1. HfZrTi2O8 (C222): PBEsol (remark: doubtful: it includes the strain energy of another functional's geometry) excess enthalpy over a mechanical mixture of I-4m2 HfTiO4 and I-4m2 ZrTiO4 0.374 meV per atom